First-principles data

- Ca4Al3CrSiBO14 (P1, triclinic): r2SCAN+U elastic constant (C44) 73.3 GPa, elastic constant (C55) 36.6 GPa, elastic constant (C66) 41.9 GPa, elastic constant (C14) -1.7 GPa, elastic constant (C15) -7.8 GPa, elastic constant (C16) 3.2 GPa